Computed values

SnSi3 (P-3m1), at 3 GPa / HSE06 / computed band gap: 0.40 eV
tetragonal AgCIrY2 (P4/mmm) / r2SCAN+SOC / formation energy: -0.65 eV per atom
Cu8SF6 (R-3) / PBEsol / formation energy: -0.79 eV per atom
tetragonal Au2Ge2La (I4/mmm) / HSE06 (remark: without LO-TO splitting) / highest zone-center phonon: 252 cm⁻¹
orthorhombic GaInS2Se (Cmc2_1), ε_[010] = -1.5%, uniaxial / r2SCAN+D3(BJ) (remark: without LO-TO splitting) / highest zone-center phonon: 387 cm⁻¹
tetragonal MoTi2Zn3 (P4/mmm) / PBEsol+DMFT / computed band gap: 0.00 eV
tetragonal Co2Ir3 (I4/mmm) / PBEsol / volume: 12.6 Å³ per atom
CuAl2-type Ta2Ni (I4/mcm), +1.5% biaxial strain in the (001) plane / PBEsol / density of states within about 0.2 eV of the Fermi level: 0.974 states/eV per atom / energy relative to the unstrained cell: 9.190 meV/atom / mean in-plane stress, positive in tension: 6.300 GPa
ScSb3STe5 (Pm) / MACE-MPA-0+D3(BJ) (machine-learned potential) / lowest optical phonon at the zone centre (negative if imaginary): 41.46 cm⁻¹
orthorhombic InO4W (Cmmm), +3% biaxial strain parallel to (001) / PET-MAD-S 1.6 (machine-learned potential) / lowest optical phonon at the zone centre (negative if imaginary): 121.5 cm⁻¹
rhombohedral Cd2Fe3Si (R-3m), +2.4% biaxial strain parallel to (0001) / r2SCAN+SOC / density of states within about 0.2 eV of the Fermi level: 0.487 states/eV per atom / largest spin moment on one atom: 2.664 μB / largest orbital moment on one atom, in size: 0.053 μB
tetragonal Cu4Pd (I4/m), ε_[001] = +1.5%, uniaxial / HSE12s / computed band gap: 0.00 eV
rhombohedral CrO3Zn (R-3) / HSE06 (remark: doubtful: the run may have ended in a false, metastable or unconverged electronic or spin state) / lowest optical phonon at the zone centre (negative if imaginary): -1290 cm⁻¹
Nb3CoAl3Ga2 (P-62m), on the lattice of Nb3CoAl3Si2 / PBEsol+DMFT / largest lasting moment of a d shell in the paramagnet: 0.309 μB / largest instantaneous moment of a d shell: 1.754 μB / mass enhancement of the quasiparticles: 1.245
orthorhombic AlAsBiIn (P222_1) / LDA (remark: without LO-TO splitting) / highest zone-center phonon: 320 cm⁻¹
Ag2Zn2In2Te3Se3 (P1) / PET-OMAD-S (machine-learned potential) / formation energy: -0.35 eV per atom
orthorhombic CN2NbRu2 (Amm2) / PBEsol / formation energy: -0.07 eV per atom
Mg4IrCu (I422), at 2.5 GPa / PET-OMAD-S (machine-learned potential) / lowest optical phonon at the zone centre (negative if imaginary): 112.8 cm⁻¹
tetragonal ordered Ba0.5Sr0.5In (P4/mmm) / PBEsol / elastic constant C13: 23.45 GPa / elastic constant C33: 44.52 GPa / elastic constant C44: 26.91 GPa / Drude plasma energy (mean over directions): 4.348 eV / Drude plasma energy (in the basal plane): 4.741 eV / Drude plasma energy (along c): 3.429 eV
trigonal ordered ZnTe0.875S0.125 (P3m1) / GW (G0W0@PBE) / computed band gap: 1.89 eV
cubic Nb3Ru (Fm-3m) / optB88-vdW / density of states within about 0.2 eV of the Fermi level: 0.593 states/eV per atom / mean Fermi velocity: 5.254 10⁵ m/s
cubic NiSiTa (F-43m), 20 GPa / HSE12s / lowest optical phonon at the zone centre (negative if imaginary): 278.8 cm⁻¹
orthorhombic AlNi5 (Cmmm), ε_[001] = -1.5%, uniaxial / PBEsol / magnetic moment: 0.21 μB per atom
orthorhombic Cd2InN4P (Pmn2_1) / SOGGA11-X / computed band gap: 3.36 eV